DFT results

[MS-PBEl] ordered Mg0.25Cd0.5Hg0.25S (space group Pm, no. 6), -2.4% uniaxial deformation along [001]: computed E_gap = 1.4 eV
[hybrid DFT (HSE06)] In2GaP2Sb (space group I-4m2), at 0.5 GPa: computed E_gap = 0.8 eV
[HSEsol] Heusler Cu2ZnAl: computed E_gap = 0.0 eV
[hybrid DFT (HSE06)] ScHfMo4 (space group F-43m, no. 216), under 5 GPa pressure: computed E_gap = 0.0 eV
[hybrid DFT (HSE06)] Ba2Sc2P2C (space group I4/mmm), on the lattice of Ba2Sc2P2O: computed E_gap = 0.0 eV
[hybrid DFT (HSE06)] MoSi2-type Ti2Pd (space group I4/mmm, no. 139), +1.5% biaxial (110) strain at constant perpendicular cell length: computed E_gap = 0.0 eV
[MS-B86bl] ordered Sn0.125Si0.875 (space group P3m1, no. 156) (remark: doubtful: so small a gap may close between the k-points): computed E_gap = 0.0 eV
[MN15-L] Sr2AgHg (space group Amm2): computed E_gap = 0.0 eV